DFT results

W3Nb2 (R-3m) by SevenNet-l3i5 (machine-learned potential) (remark: without LO-TO splitting) => maximum zone-center phonon frequency (no LO-TO splitting) 205 cm⁻¹